DFT results

A Cl atom (bonded to 2 Hf of the surface) of reacted BCl3 (split into BCl2 (on Hf and O) and Cl (on Hf)) on pristine monoclinic HfO₂(001) (adsorbate coverage of 0.95 per nm²) was studied in HSE06 ΔSCF on r2SCAN+rVV10 geometries (remark: not checked against measurements; the surface is metastable, as it has a lower form; other products may be lower), where its Cl 2p3/2 CLS vs. B-bonded Cl in gas-phase BCl₃ equals -2.68 eV. Within r2SCAN ΔSCF on r2SCAN+rVV10 geometries, a Cl atom (bonded to B; accepting an H bond from O; one of 3 alike) of intact adsorbed BCl3 on amorphous SiO₂ with a surface OH density of 4.1 nm⁻² (adsorbate coverage of 0.69 per nm²) (remark: not checked against measurements; one small patch, and a learned potential made the glass; the surface is metastable, as it has a lower form) is found to have a Cl 2p3/2 CLS vs. B-bonded Cl in gas-phase BCl₃ of -1.74 eV, an initial-state contribution to the Cl 2p3/2 core-level shift relative to Cl bonded to B in gas-phase BCl₃ of -1.01 eV and a Cl 2p3/2 final-state shift (screening part only) vs. B-bonded Cl in BCl₃(g) of -0.73 eV. Within RPBE ΔSCF on r2SCAN+rVV10 geometries, a Cl atom (in AlCl2; bonded to Al, and to Ru of the surface) of reacted AlCl3 (split into AlCl2 (on Ru) and Cl (on Ru)) on adsorbate-free Ru (0001) facet (adsorbate coverage of 0.99 per nm²) (remark: not checked against measurements; other products may be lower) is found to have a chemical shift of the chlorine 2p3/2 binding energy relative to chlorine bonded to aluminum in AlCl₃ vapour, corrected by adding the work function of the adsorbate-free surface of -2.91 eV. Within HSE06 ΔSCF on r2SCAN+rVV10 geometries, a Cl atom (bonded to Ta; Cl-Ta 2.36 Å) of intact adsorbed TaCl5 on bare α-Al2O3(0001) (coverage 0.73 per nm²) (remark: not checked against measurements) is found to have a Cl 2p3/2 XPS chemical shift with respect to the Cl atom of gas-phase TaCl₅ that is bound to Ta and lies 2.32 Å from its non-hydrogen neighbour of -2.14 eV. Within RPBE ΔSCF on r2SCAN+rVV10 geometries, a Cl atom (bonded to Si; one of 2 alike) of intact adsorbed SiH2Cl2 on Ir(111)-(2×2) with 0.25 ML of O in fcc sites (adsorbate coverage of 0.98 per nm²) (remark: not checked against measurements; at best metastable, as a reacted form is lower) is found to have a chemical shift of the chlorine 2p3/2 binding energy relative to chlorine bonded to silicon in SiH₂Cl₂ vapour, corrected by adding the work function of the adsorbate-free surface of -1.17 eV. Within RPBE ΔSCF on r2SCAN+rVV10 geometries, a Cl atom (bonded to 3 Mo of the surface) of reacted SiHCl3 (split into Cl2HSi (on O) and Cl (on Mo)) on Mo(110) slab with a p(2×1) array of O adatoms in threefold-coordinated hollows (½ monolayer) (adsorbate coverage of 0.89 per nm²) (remark: not checked against measurements; other products may be lower) is found to have a chemical shift of the chlorine 2p3/2 binding energy relative to chlorine bonded to silicon in SiHCl₃ vapour, corrected by adding the work function of the adsorbate-free surface of -2.48 eV. A Cl atom (bonded to Al) of intact adsorbed AlCl3 on bare Si(100), with buckled dimers (p(2×2)) (coverage 0.85 per nm²) was studied in HSE06 ΔSCF on r2SCAN+rVV10 geometries (remark: not checked against measurements), where its Cl 2p3/2 CLS vs. Al-bonded Cl in gas-phase AlCl₃ equals -1.95 eV.